Computed values

We ran LAK on tetragonal GaAlBi2 [P-4m2] and found that its mean atomic volume is 34.7 A^3/atom. When monoclinic InAl3O6 [Cm] is calculated with SevenNet-0 (machine-learned potential), the isotropic shear modulus μ (Hill approximation) is 67.32 GPa, the aggregate Young's modulus Y (VRH) is 176.3 GPa, the Poisson's ratio from the Hill-averaged bulk and shear moduli is 0.310, the polycrystalline longitudinal elastic wave velocity vl is 7.402 km/s, the polycrystalline transverse sound velocity is 3.887 km/s and the Debye temperature from elastic constants is 584.2 K. We ran HSE06 on cubic Y4Sb2Se3 [P-43m] (using the Y4Sb2Te3 cell parameters) and found that its theoretical minimum vertical band gap is 0.937 eV. When hexagonal MoSeTe [P-6m2] (+0.75% axial strain in the [1-100] direction) is calculated with GW (G0W0 from PBE), the theoretical minimum vertical band gap is 0.969 eV. We ran PBE on ZrSi5C6 [P31m] and found that its static k value is 15.6. We ran Tersoff (force field) on GeSi5 [I-4m2] and found that its mean atomic volume is 20.4 A^3/atom. We ran r2SCAN+D3(BJ) on AuGaSSe [Cm] (+1% biaxial strain in the (001) plane) and found that its unit-cell edge length a is 10.27 Å, its b-axis lattice constant is 4.386 Å, its c is 3.998 Å, its ρ is 6.998 g/cc, its nearest-neighbor distance averaged over all atoms is 2.394 Å and its shortest center-to-vertex distance in the Ga coordination polyhedron is 2.337 Å. We ran PET-OMAD-S (machine-learned potential) on In2NP [P3m1] and found that its lowest ω_opt(Γ) (< 0 if imaginary) is 60.31 1/cm. We ran r2SCAN on tetragonal TaAl3 [I4/mmm] (using the VAl3 cell parameters) and found that its elastic stiffness c33 is 389.5 GPa, its elastic stiffness c44 is 151.5 GPa, its Poisson's ratio from the Hill-averaged bulk and shear moduli is 0.204, its polycrystalline longitudinal elastic wave velocity vl is 7.167 km/s, its polycrystalline transverse sound velocity is 4.372 km/s and its Debye temperature from elastic constants is 590.7 K. When unstrained LiF (NaCl structure, Fm-3m) is measured, the band gap is 13.6 eV. When LiF [Fm-3m] (+0.8% uniaxial strain along [001]) is calculated with GW (G0W0 from LDA), the theoretical bandgap energy is 14.02 eV. When cubic RbKCa2F6 [Fm-3m] (+2% axial strain in the [001] direction) is calculated with HSE06@PBE, the theoretical bandgap energy is 8.48 eV. We ran SevenNet-0 (machine-learned potential) on monoclinic GeTi2O6 [C2] and found that its lowest ω_opt(Γ) (< 0 if imaginary) is 79.36 1/cm. We ran PBEsol on trigonal Cu2AgF3 [P-3m1] and found that its maximum atom-resolved spin moment is 0.157 μB. When trigonal Si2GeSn [P3m1] (-2.25% axial strain in the [1-100] direction) is calculated with WC (remark: without LO-TO splitting), the ω_max(Γ) is 448 1/cm. We ran r2SCAN on KCu2TaSe4 [Ama2] (+2% biaxial strain in the (010) plane, other dimensions held) and found that its nearest-neighbor distance averaged over all atoms is 2.561 Å, its shortest center-to-vertex distance in the K coordination polyhedron is 3.480 Å and its maximum first-shell K–neighbour separation r_max is 3.980 Å. When double perovskite Cs2InSbBr6 (-3% (111) biaxial strain) is calculated with PET-OMat-S (machine-learned potential), the E_strain is 2.176 meV atom⁻¹ and the direction-averaged in-plane stress σip (positive for tension) is -0.313 GPa.